Computed values

formula, case, functional, remark, result
bare Ag(111) slab, "Cl atom (bonded to 3 Ag of the surface) of the adsorbed product of the step TiCl4 → TiCl3* + Cl*, adsorbate coverage of 0.87 per nm²", r²SCAN ΔSCF on r²SCAN+rVV10 geometries, "its lab check passed, but had no case like this; the product may have lower forms", "Cl 2p3/2 binding energy (referenced to the Fermi level, calibrated to one measured line) 197.65 eV"
"AlN(10-10), with one F on each top Al and one H on each top N", "Cl atom (bonded to Al of the surface; accepting an H bond from N) of reacted SiH2Cl2 (split into ClFH2Si (with F from the slab, with no bond to the surface) and Cl (on Al)), adsorbate coverage of 1.08 per nm²", HSE06 ΔSCF on r²SCAN+rVV10 geometries, "its lab check passed, but had no case like this; other products may be lower", "Cl 2p3/2 core ionization energy (relative to the vacuum level of the surface with no adsorbate, calibrated using one experimental peak) 205.25 eV"
α-cristobalite SiO2(101) with 4.9 single silanols per nm², "Cl atom (in ClCrO2; bonded to Cr) of the adsorbed product of the step O-H* + CrO2Cl2 → O-CrO2Cl* + HCl, coverage 0.61 per nm²", HSE06 ΔSCF on r²SCAN+rVV10 geometries, "its lab check passed, but had no case like this; the product may have lower forms; less sure, as electrons probably drifted into a level that the hole pulls down", "Cl 2p3/2 core ionization energy (relative to the vacuum level of the surface with no adsorbate, calibrated using one experimental peak) 205.94 eV"
F-terminated Si(100)-(2×1) (one F per dimer atom), "Cl atom (bonded to Al) of intact adsorbed AlMe2Cl, adsorbate coverage of 0.85 per nm²", PBEsol ΔSCF on r²SCAN+rVV10 geometries, "its lab check passed, but had no case like this; at best metastable, as a reacted form is lower", "Cl 2p3/2 core ionization energy (relative to the vacuum level of the surface with no adsorbate, calibrated using one experimental peak) 204.35 eV"
(2×2)-O_fcc/Ir(111) at θ_O = 0.25, "Cl atom (bonded to Al) of intact adsorbed AlMeCl2, adsorbate coverage of 0.98 per nm²", PBEsol ΔSCF on r²SCAN+rVV10 geometries, "its lab check passed, but had no case like this; at best metastable, as a reacted form is lower", "Cl 2p3/2 binding energy (referenced to the Fermi level, calibrated to one measured line) 198.06 eV"
NH-terminated TiN(111) (1 ML of NH on the sites of the next N layer), "Cl atom (in AlCl2; bonded to Al; accepting an H bond from N; one of 2 alike) of the adsorbed product of the step N-H* + AlCl3 → N-AlCl2* + HCl, adsorbate coverage of 1.08 per nm²", RPBE ΔSCF on r²SCAN+rVV10 geometries, "its lab check passed, but had no case like this; an idealized termination; the product may have lower forms", "Cl 2p3/2 binding energy (referenced to the Fermi level, calibrated to one measured line) 199.15 eV"
bare α-Al2O3(0001), "Cl atom (bonded to Al of the surface) of intact adsorbed SnCl4, coverage 0.73 per nm²", r²SCAN ΔSCF on r²SCAN+rVV10 geometries, "its lab check passed, but had no case like this; partly dissociated, with a bond stretched by over 18%; at best metastable, as a reacted form is lower", "Cl 2p3/2 core ionization energy (relative to the vacuum level of the surface with no adsorbate, calibrated using one experimental peak) 203.81 eV"
bare Pt(111) slab, "Cl atom (bonded to 3 Pt of the surface) of the adsorbed product of the step BCl3 → BCl2* + Cl*, adsorbate coverage of 0.94 per nm²", PBEsol ΔSCF on r²SCAN+rVV10 geometries, "its lab check passed, but had no case like this; the program warned about the relaxation's electronic state; the product may have lower forms", "Cl 2p3/2 binding energy (referenced to the Fermi level, calibrated to one measured line) 198.60 eV"
"fluorinated bixbyite Y2O3(111), with 3.1 bridging F per nm²", "Cl atom (bonded to 3 Y of the surface) of reacted MoO2Cl2 (split into ClMoO2 (on O and Y) and Cl (on Y)), coverage 0.52 per nm²", PBEsol ΔSCF on r²SCAN+rVV10 geometries, "its lab check passed, but had no case like this; other products may be lower", "Cl 2p3/2 core ionization energy (relative to the vacuum level of the surface with no adsorbate, calibrated using one experimental peak) 203.12 eV"
bare Cu(100) slab, "Cl atom (in ClH2Si; bonded to Si) of the adsorbed product of the step SiH2Cl2 → SiH2Cl* + Cl*, adsorbate coverage of 0.99 per nm²", PBEsol ΔSCF on r²SCAN+rVV10 geometries, "its lab check passed, but had no case like this; the product may have lower forms", "Cl 2p3/2 binding energy (referenced to the Fermi level, calibrated to one measured line) 198.98 eV"
clean MgO(100) surface, "Cl atom (bonded to Ta, and to Mg of the surface; one of 4 alike) of intact adsorbed TaCl5, adsorbate coverage of 0.71 per nm²", PBEsol ΔSCF on r²SCAN+rVV10 geometries, "its lab check passed, but had no case like this; a bond of the surface opens", "Cl 2p3/2 core ionization energy (relative to the vacuum level of the surface with no adsorbate, calibrated using one experimental peak) 203.61 eV"
bare amorphous HfO2, "Cl atom (in Cl3Hf; bonded to Hf; Cl-Hf 2.35 Å) of reacted HfCl4 (split into Cl3Hf (on Hf and O) and Cl (on Hf)), coverage 0.84 per nm²", HSE06 ΔSCF on r²SCAN+rVV10 geometries, "its lab check passed, but had no case like this; one small patch, and a learned potential made the glass; other products may be lower", "Cl 2p3/2 core ionization energy (relative to the vacuum level of the surface with no adsorbate, calibrated using one experimental peak) 203.78 eV"
clean GaAs(110) surface, "Cl atom (bonded to Zr, and to Ga of the surface; one of 2 alike) of intact adsorbed ZrCl4, adsorbate coverage of 0.74 per nm²", PBEsol ΔSCF on r²SCAN+rVV10 geometries, "its lab check passed, but had no case like this", "Cl 2p3/2 core ionization energy (relative to the vacuum level of the surface with no adsorbate, calibrated using one experimental peak) 203.82 eV"
bare W(110) slab, "Cl atom (bonded to 3 W of the surface) of reacted SiH3Cl (split into SiH3 (on W) and Cl (on W)), adsorbate coverage of 0.88 per nm²", r²SCAN ΔSCF on r²SCAN+rVV10 geometries, "its lab check passed, but had no case like this; other products may be lower", "Cl 2p3/2 binding energy (referenced to the Fermi level, calibrated to one measured line) 199.61 eV"
bare β-Si3N4(10-10), "Cl atom (bonded to Si) of intact adsorbed SiH2Cl2, coverage 0.76 per nm²", PBEsol ΔSCF on r²SCAN+rVV10 geometries, "its lab check passed, but had no case like this; at best metastable, as a reacted form is lower", "Cl 2p3/2 core ionization energy (relative to the vacuum level of the surface with no adsorbate, calibrated using one experimental peak) 206.21 eV"
Ru(0001)-(2×2) with 0.25 ML of O in hcp sites, "Cl atom (bonded to W, and to Ru of the surface) of intact adsorbed WOCl4, adsorbate coverage of 0.99 per nm²", RPBE ΔSCF on r²SCAN+rVV10 geometries, "its lab check passed, but had no case like this; at best metastable, as a reacted form is lower", "Cl 2p3/2 binding energy (referenced to the Fermi level, calibrated to one measured line) 198.16 eV"
"Ge(100)-(2×1):H,OH with one of each on every dimer and all OH along the same edge of the row", "Cl atom (in Cl3Si; bonded to Si; one of 3 alike) of reacted SiHCl3 (split into Cl3HOSi (with OH from the slab, with no bond to the surface) and H (on Ge)), adsorbate coverage of 0.78 per nm²", HSE06 ΔSCF on r²SCAN+rVV10 geometries, "its lab check passed, but had no case like this; other products may be lower", "Cl 2p3/2 core ionization energy (relative to the vacuum level of the surface with no adsorbate, calibrated using one experimental peak) 205.08 eV"
hydroxylated (-111) face of monoclinic-phase ZrO2 bearing 4.5 bridging OH groups per square nanometer, "Cl atom (bonded to Ta) of intact adsorbed TaCl5, adsorbate coverage of 0.75 per nm²", HSE06 ΔSCF on r²SCAN+rVV10 geometries, "its lab check passed, but had no case like this; a bond of the surface opens", "Cl 2p3/2 core ionization energy (relative to the vacuum level of the surface with no adsorbate, calibrated using one experimental peak) 202.95 eV"
clean cubic TaN(100) in a distorted geometry, "Cl atom (bonded to W, and to Ta of the surface; Cl-W 2.51 Å, Cl-surface Ta 2.46 Å; one of 2 alike) of intact adsorbed WCl5, adsorbate coverage of 0.65 per nm²", PBEsol ΔSCF on r²SCAN+rVV10 geometries, "its lab check passed, but had no case like this; the thin slab distorts; the surface is metastable, as it has a lower form; the slab is probably too thin, so it may be 0.4 eV off", "Cl 2p3/2 binding energy (referenced to the Fermi level, calibrated to one measured line) 199.27 eV"
bare Co(0001) slab, "Cl atom (bonded to 3 Co of the surface; one of 2 alike) of reacted GaCl3 (split into ClGa (on Co) and 2 × Cl (on Co)), adsorbate coverage of 1.19 per nm²", RPBE ΔSCF on r²SCAN+rVV10 geometries, "its lab check passed, but had no case like this; other products may be lower", "Cl 2p3/2 binding energy (referenced to the Fermi level, calibrated to one measured line) 198.71 eV"
(100)-oriented orthorhombic Hf0.5Zr0.5O2 on amorphous SiO2, added Cl atom (bonded to 1 Zr at 2.45 Å and 2 Hf at 2.52 to 2.84 Å; 0.6 Å into the orthorhombic Hf0.5Zr0.5O2 from the interface) at an O vacancy with added Cl (charge -1; 0.6 Å into the orthorhombic Hf0.5Zr0.5O2 from the interface) in a stack, HSE06 ΔSCF, atoms' shifts narrowly missed their lab check; one small model of the interface; the alloy is an ordered stand-in, "core-level Cl 2p3/2 binding energy (from the valence band maximum of orthorhombic Hf0.5Zr0.5O2, calibrated to one measured line) 195.94 eV"
hydroxylated w-ZnO(0001) with a bridging OH coverage of 5.6 nm⁻², "Cl atom (in Cl4Ta; bonded to Ta, and to Zn of the surface) of reacted TaCl5 (split into Cl4Ta (on O and Zn) and Cl (on Zn)), adsorbate coverage of 0.92 per nm²", PBEsol ΔSCF on r²SCAN+rVV10 geometries, "its lab check passed, but had no case like this; the slab has an unscreened polarization field; the slab's own field lowers the top's lines by roughly 0.2 eV against the substrate's; other products may be lower", "Cl 2p3/2 core ionization energy (relative to the vacuum level of the surface with no adsorbate, calibrated using one experimental peak) 201.83 eV"